DFT results

Within PBEsol on HSE06 geometries, a Si dangling bond (backed by three O) (charge 0; spin moment 1 μB; 6.1 Å into the amorphous SiO2 from the interface; nearest its centre are Si at 0.0 Å, O at 1.6 Å and O at 1.6 Å) in a stack of (110) silicon with a nitrided SiO2 dielectric (remark: atoms' shifts narrowly missed their lab check; one small model of the interface) is found to have an initial-state shift in the 2p binding energy of one silicon atom caused by the defect centered 0.0 Å away of 0.26 eV, a defect-induced ΔE_B(O 1s) (initial state, averaged over 3 atoms 1.6 Å from the defect center) of 0.11 eV, an initial-state shift in the 2p binding energy of one silicon atom caused by the defect centered 3.0 Å away of 0.03 eV, a defect-induced ΔE_B(Si 2p) (initial state, averaged over 2 atoms 3.1 Å from the defect center) of 0.02 eV, an initial-state shift in the 1s binding energy of one oxygen atom caused by the defect centered 3.2 Å away of 0.02 eV and a defect-induced ΔE_B(O 1s) (initial state, averaged over 2 atoms 3.5 Å from the defect center) of 0.01 eV.